Calculated properties

NbTa₂P₃ in C2, titanium at the tantalum position (Ti_Ta) (site 1 of 2), 1 of 10 replaced | r2SCAN | a-axis lattice constant: 3.324 Å | unit-cell edge length b: 17.26 Å | unit cell dimension c: 3.317 Å | average distance from the impurity site to the 6 nearest atoms: 2.521 Å | atomic volume change ΔΩ/Ω0: -0.051 %